Computed values

MgTiF5 in C2/c | r2SCAN+U | field gradient Vzz (Mg): -1.44 ×10²¹ V/m² | field gradient's asymmetry (Mg): 0.75 | quadrupole coupling size (Mg): 6.95 MHz | highest NQR line (Mg): 1.92 MHz | field gradient Vzz (Ti): -4.66 ×10²¹ V/m² | field gradient's asymmetry (Ti): 0.82
orthorhombic Ba7Se5S in Cmcm | r2SCAN+rVV10 | field gradient Vzz (S): 1.78 ×10²¹ V/m² | field gradient's asymmetry (S): 0.30 | quadrupole coupling size (S): 2.98 MHz | highest NQR line (S): 1.51 MHz
tetragonal Ag2K2CsCl7 in I4/mmm | r2SCAN+rVV10 | field gradient Vzz (Cs): 0.79 ×10²¹ V/m² | field gradient's asymmetry (Cs): 0.00 | quadrupole coupling size (Cs): 0.066 MHz | highest NQR line (Cs): 0.014 MHz | field gradient Vzz (K): -0.82 ×10²¹ V/m² | field gradient's asymmetry (K): 0.00
tetragonal holmium thiophosphate in I4_1/acd | r²SCAN | field gradient Vzz (P): 0.48 ×10²¹ V/m² | field gradient's asymmetry (P): 0.62
tetragonal ordered CaPt2Ga0.5Al1.5 in P-4m2 | r²SCAN | field gradient Vzz (Ca): 1.21 ×10²¹ V/m² | field gradient's asymmetry (Ca): 0.22 | quadrupole coupling size (Ca): 1.20 MHz | highest NQR line (Ca): 0.255 MHz | field gradient Vzz (Ga): 0.46 ×10²¹ V/m² | field gradient's asymmetry (Ga): 0.00
monoclinic C8H24Cl2S2Sb2Sn in P2_1/c | r2SCAN+rVV10 | field gradient Vzz (S): 18.6 ×10²¹ V/m² | field gradient's asymmetry (S): 0.47 | quadrupole coupling size (S): 31.2 MHz | highest NQR line (S): 16.2 MHz | field gradient Vzz (Cl): 9.25 ×10²¹ V/m² | field gradient's asymmetry (Cl): 0.25
YScRh4Ga2 in P4/mmm | r²SCAN | field gradient Vzz (Y): 0.94 ×10²¹ V/m² | field gradient's asymmetry (Y): 0.00 | field gradient Vzz (Sc): -0.15 ×10²¹ V/m² | field gradient's asymmetry (Sc): 0.00 | quadrupole coupling size (Sc): 0.793 MHz | highest NQR line (Sc): 0.170 MHz
MgZr2As2 in P4/mbm | r²SCAN | field gradient Vzz (Mg): -1.00 ×10²¹ V/m² | field gradient's asymmetry (Mg): 0.00 | quadrupole coupling size (Mg): 4.83 MHz | highest NQR line (Mg): 1.45 MHz | field gradient Vzz (Zr): 9.55 ×10²¹ V/m² | field gradient's asymmetry (Zr): 0.94
monoclinic C6H10Cl6N4Sn in P2_1/c | r2SCAN+rVV10 | field gradient Vzz (Sn): 2.80 ×10²¹ V/m² | field gradient's asymmetry (Sn): 0.28
ZrPd6Sn in P4/mmm | r²SCAN | field gradient Vzz (Zr): 0.76 ×10²¹ V/m² | field gradient's asymmetry (Zr): 0.00 | quadrupole coupling size (Zr): 3.21 MHz | highest NQR line (Zr): 0.964 MHz | field gradient Vzz (Sn): 0.88 ×10²¹ V/m² | field gradient's asymmetry (Sn): 0.00
triclinic ordered Ta0.25Nb0.75Mn2 in P1 | r²SCAN | field gradient Vzz (Ta): 4.48 ×10²¹ V/m² | field gradient's asymmetry (Ta): 0.72 | quadrupole coupling size (Ta): 343 MHz | highest NQR line (Ta): 69.5 MHz
monoclinic TcCaO4Br in C2/m | r²SCAN | field gradient Vzz (Ca): -0.49 ×10²¹ V/m² | field gradient's asymmetry (Ca): 0.67 | quadrupole coupling size (Ca): 0.481 MHz | highest NQR line (Ca): 0.098 MHz | field gradient Vzz (Tc): -0.57 ×10²¹ V/m² | field gradient's asymmetry (Tc): 0.81
rhombohedral Al4Pd2RuLa in R-3m | r²SCAN | field gradient Vzz (La): 4.81 ×10²¹ V/m² | field gradient's asymmetry (La): 0.00 | quadrupole coupling size (La): 23.9 MHz | highest NQR line (La): 5.13 MHz | field gradient Vzz (Ru): 0.44 ×10²¹ V/m² | field gradient's asymmetry (Ru): 0.00
Ca2InAlO5 in Cmc21 | r²SCAN | field gradient Vzz (In): 5.65 ×10²¹ V/m² | field gradient's asymmetry (In): 0.51 | quadrupole coupling size (In): 105 MHz | highest NQR line (In): 17.2 MHz | field gradient Vzz (Al): 1.84 ×10²¹ V/m² | field gradient's asymmetry (Al): 0.29
Sr3Zn3Al2 in Cmcm | r²SCAN | field gradient Vzz (Al): 0.92 ×10²¹ V/m² | field gradient's asymmetry (Al): 0.70 | quadrupole coupling size (Al): 3.28 MHz | highest NQR line (Al): 0.911 MHz
BaZnIn2Ge in Imm2 | r²SCAN | field gradient Vzz (Ba): 3.84 ×10²¹ V/m² | field gradient's asymmetry (Ba): 0.01 | quadrupole coupling size (Ba): 21.9 MHz | highest NQR line (Ba): 11.0 MHz | field gradient Vzz (Zn): -2.48 ×10²¹ V/m² | field gradient's asymmetry (Zn): 0.70
La2MnSb4 in P-4m2 | r2SCAN+rVV10 | field gradient Vzz (La): 3.39 ×10²¹ V/m² | field gradient's asymmetry (La): 0.86 | quadrupole coupling size (La): 16.9 MHz | highest NQR line (La): 3.33 MHz | field gradient Vzz (Mn): 1.58 ×10²¹ V/m² | field gradient's asymmetry (Mn): 0.00
Ni2AuGe4 in R-3m | r²SCAN | field gradient Vzz (Ni): 0.64 ×10²¹ V/m² | field gradient's asymmetry (Ni): 0.00 | quadrupole coupling size (Ni): 2.50 MHz | highest NQR line (Ni): 1.25 MHz
monoclinic SnIn3I5 in C2/c | r2SCAN+rVV10 | field gradient Vzz (Sn): -1.74 ×10²¹ V/m² | field gradient's asymmetry (Sn): 0.81
trigonal Mn3La2BaO9 in P-3c1 | r2SCAN+U | field gradient Vzz (Ba): 7.70 ×10²¹ V/m² | field gradient's asymmetry (Ba): 0.00 | quadrupole coupling size (Ba): 44.0 MHz | highest NQR line (Ba): 22.0 MHz | field gradient Vzz (La): 1.01 ×10²¹ V/m² | field gradient's asymmetry (La): 0.00
hexagonal AgLa3SiTe7 in P6_3 | r2SCAN+rVV10 | field gradient Vzz (Si): -0.67 ×10²¹ V/m² | field gradient's asymmetry (Si): 0.00
tetragonal Fe2ScSi2 in I4/mmm | r²SCAN | field gradient Vzz (Sc): 0.07 ×10²¹ V/m² | field gradient's asymmetry (Sc): 0.00 | quadrupole coupling size (Sc): 0.382 MHz | highest NQR line (Sc): 0.082 MHz | field gradient Vzz (Fe): 0.55 ×10²¹ V/m² | field gradient's asymmetry (Fe): 0.00
tetragonal Ti2YSi2 in I4/mmm | r²SCAN | field gradient Vzz (Y): -6.40 ×10²¹ V/m² | field gradient's asymmetry (Y): 0.11 | field gradient Vzz (Ti): -0.25 ×10²¹ V/m² | field gradient's asymmetry (Ti): 0.59 | quadrupole coupling size (Ti): 1.52 MHz | highest NQR line (Ti): 0.315 MHz
orthorhombic IrRhLa2Ge4 in Amm2 | r²SCAN | field gradient Vzz (Rh): -2.62 ×10²¹ V/m² | field gradient's asymmetry (Rh): 0.37
rhombohedral AlCdAsSe in R3m | r2SCAN+rVV10 | field gradient Vzz (As): 0.41 ×10²¹ V/m² | field gradient's asymmetry (As): 0.00 | quadrupole coupling size (As): 3.12 MHz | highest NQR line (As): 1.56 MHz | field gradient Vzz (Se): 7.82 ×10²¹ V/m² | field gradient's asymmetry (Se): 0.00
triclinic AgK2ClF6 in P-1 | r²SCAN | field gradient Vzz (K): -1.29 ×10²¹ V/m² | field gradient's asymmetry (K): 0.88 | quadrupole coupling size (K): 1.88 MHz | highest NQR line (K): 1.05 MHz | field gradient Vzz (Ag): -22.7 ×10²¹ V/m² | field gradient's asymmetry (Ag): 0.01
SrAgIn in Imm2 | r²SCAN | field gradient Vzz (Ag): 9.17 ×10²¹ V/m² | field gradient's asymmetry (Ag): 0.34 | field gradient Vzz (In): 3.20 ×10²¹ V/m² | field gradient's asymmetry (In): 0.41 | quadrupole coupling size (In): 59.7 MHz | highest NQR line (In): 9.81 MHz
Cs2TlAsCl6 in P21/c | r2SCAN+rVV10 | field gradient Vzz (Cs): 1.60 ×10²¹ V/m² | field gradient's asymmetry (Cs): 0.94 | quadrupole coupling size (Cs): 0.133 MHz | highest NQR line (Cs): 0.026 MHz | field gradient Vzz (Tl): 0.95 ×10²¹ V/m² | field gradient's asymmetry (Tl): 0.17
C21H14BrClN2 in P-1 | r2SCAN+rVV10 | field gradient Vzz (Br): 73.8 ×10²¹ V/m² | field gradient's asymmetry (Br): 0.10 | quadrupole coupling size (Br): 551 MHz | highest NQR line (Br): 276 MHz | field gradient Vzz (Cl): 34.6 ×10²¹ V/m² | field gradient's asymmetry (Cl): 0.12
rhombohedral CrGdF6 in R-3 | r2SCAN+U | field gradient Vzz (Gd): -2.16 ×10²¹ V/m² | field gradient's asymmetry (Gd): 0.00 | quadrupole coupling size (Gd): 66.2 MHz | highest NQR line (Gd): 33.1 MHz | field gradient Vzz (Cr): -0.179 ×10²¹ V/m² | field gradient's asymmetry (Cr): 0.00
tetragonal W2AcCsO7 in P4/mmm | r2SCAN+U | field gradient Vzz (Cs): 1.88 ×10²¹ V/m² | field gradient's asymmetry (Cs): 0.00 | quadrupole coupling size (Cs): 0.156 MHz | highest NQR line (Cs): 0.033 MHz | field gradient Vzz (Ac): -3.94 ×10²¹ V/m² | field gradient's asymmetry (Ac): 0.00
Na2Pb3ZrS6 in C2/m | r²SCAN | field gradient Vzz (Na): 0.32 ×10²¹ V/m² | field gradient's asymmetry (Na): 0.92 | quadrupole coupling size (Na): 0.795 MHz | highest NQR line (Na): 0.450 MHz | field gradient Vzz (Zr): 5.03 ×10²¹ V/m² | field gradient's asymmetry (Zr): 0.09